First-principles data

MgZn in Pmmn, (100) surface, 9.3 Å film / WC / vacuum work function: 3.5 eV
BeNi3Al2, (010) film, about 12 Å thick ({110} on the underlying cubic axes), with In for the outermost Al / DFT-PBEsol / vacuum work function: 4.1 eV